{"formula": "O-site N dopant in amorphous InGaZnO (In/Ga/Zn = 1/4/1)", "case": "charge q = 0, N bound to two Ga atoms at 2.02 and 2.07 Å and one In atom at 2.26 Å", "xc": "DFT (r2SCAN)", "remark": "a learned potential made the glass", "Bader charge of that N [e]": -1.16}